Computed values

N DB with three Ga back bonds near the SiO2/GaN interfaces on the polar faces, distance from interface 2 1.1 Å, within GaN, (000-1) N-face in contact with SiO2; HSE06 (remark: one site in one model; one charge is only metastable; this method failed its lab check on Si and SiC); ε(+1/0) − E<sub>VBM</sub>, GaN: -0.05 eV
H interstitial defect near the Al<sub>2</sub>O<sub>3</sub>–GaN(0001) interface, depth 5.1 Å in amorphous Al<sub>2</sub>O<sub>3</sub> from interface 1 (Ga-polar (0001) GaN/a-Al<sub>2</sub>O<sub>3</sub>), q = +1: bonded to 1 O, q = -1: bonded to 1 Al; HISS (remark: one site in one model; a metastable level in HSE06; the H stays a proton, with its electrons on the stack's own atoms; the same calculation in HSE06 missed its lab check); ε(0/-1) − E<sub>VBM</sub>, GaN: 1.51 eV